TiGeTe$_4$ (space group Cmc2$_1$, No. 36) | r²SCAN, over all directions | electron effective mass 0.54 electron masses
TbNaSi$_2$O$_6$ (space group P$\bar{1}$, No. 2) | r²SCAN | bulk modulus 77 GPa
Tl3Co(NO2)6 (space group Fm-3) | HSE | calculated band gap 2.62 eV
W$_7$TiZn$_{16}$O$_{32}$(310) slab (space group C2, No. 5) | r²SCAN+U (remark: perhaps lowered by a distortion) | surface energy 0.54 J/m²
Bi$_2$MnTi$_4$ (space group I4/mcm, No. 140) | r²SCAN | density 7.87 g/cm³ | energy above competing phases -75 meV/atom | cohesive energy 4.09 eV/atom | states at Fermi level 0.38 per eV per atom
ZrCuSiAs-type ZnLaAsO | r²SCAN+rVV10 | formation energy -2.11 eV per atom
Ag3Au2Sn (space group R32) | r²SCAN | density 12.65 g/cm³ | energy above competing phases 50 meV/atom | cohesive energy 3.15 eV/atom | states at Fermi level 0.29 per eV per atom
PbY16Zn7S32 (space group P-43m) | r²SCANh | calculated band gap 1.95 eV